formula, symmetry, method, result
Cd1 F6 K2 Ni1, Fm-3m, r²SCAN+U, Ni–F nearest-neighbor distance 2.00 Å; Cd–F nearest-neighbor distance 2.19 Å; K–F nearest-neighbor distance 2.97 Å
La5CeP6, C2/m, r²SCAN+rVV10, Ce–P nearest-neighbor distance 2.97 Å; La–P nearest-neighbor distance 3.01 Å
K2Pa2O5F2, I4/mmm, r²SCAN, Pa–O nearest-neighbor distance 2.12 Å; Pa–F nearest-neighbor distance 2.35 Å; K–F nearest-neighbor distance 2.62 Å
Mg3 Ni2 Sn2, R-3m, r²SCAN, Ni–Sn nearest-neighbor distance 2.58 Å; Mg–Ni nearest-neighbor distance 2.71 Å; minimum Mg–Mg interatomic distance 2.91 Å
Ba1 Ga3 Ir1, Imma, r²SCAN, Ir–Ga nearest-neighbor distance 2.46 Å; Ba–Ga nearest-neighbor distance 3.39 Å
Ga1 Th2, I4/mcm, r²SCAN, minimum Ga–Ga interatomic distance 2.92 Å; Th–Ga nearest-neighbor distance 3.20 Å
Li2 Rb2 Se4 Th1, C2/m, r²SCAN+rVV10, Li–Se nearest-neighbor distance 2.56 Å; Th–Se nearest-neighbor distance 2.90 Å; Rb–Se nearest-neighbor distance 3.49 Å
Ag2 Ga3 Zn2, C2/m, r²SCAN, minimum Ga–Ga interatomic distance 2.57 Å; Ag–Zn nearest-neighbor distance 2.61 Å; Ag–Ga nearest-neighbor distance 2.68 Å
Ba1 In7 Sn5, Imm2, r²SCAN, minimum In–In interatomic distance 3.03 Å; In–Sn nearest-neighbor distance 3.10 Å; Ba–In nearest-neighbor distance 3.68 Å
Mn3 Ru1, Immm, r²SCAN, minimum Mn–Mn interatomic distance 2.58 Å; Mn–Ru nearest-neighbor distance 2.63 Å
U2NpO6, P-3m1, r²SCAN+U, Np–O nearest-neighbor distance 2.36 Å; U–O nearest-neighbor distance 2.36 Å
I6 Rb2 Tc1, Fm-3m, r²SCAN+rVV10, Tc–I nearest-neighbor distance 2.74 Å; Rb–I nearest-neighbor distance 3.98 Å
Eu1 K1 S2, R-3m, r²SCAN+rVV10, Eu–S nearest-neighbor distance 2.82 Å; K–S nearest-neighbor distance 3.20 Å
MgZrPt2Sb2, I-42d, r²SCAN, Zr–Pt nearest-neighbor distance 2.71 Å; Pt–Sb nearest-neighbor distance 2.75 Å; Mg–Pt nearest-neighbor distance 2.79 Å
Co1 I1 O2 Sb1, P2_1/m, r²SCAN+U+rVV10, Co–O nearest-neighbor distance 2.02 Å; Sb–O nearest-neighbor distance 2.05 Å; Co–I nearest-neighbor distance 2.61 Å
Ce1 Cu1 S1 Se2 Sr1, Cmcm, r²SCAN+rVV10, Cu–S nearest-neighbor distance 2.44 Å; Cu–Se nearest-neighbor distance 2.45 Å; Ce–S nearest-neighbor distance 2.83 Å; Sr–S nearest-neighbor distance 3.03 Å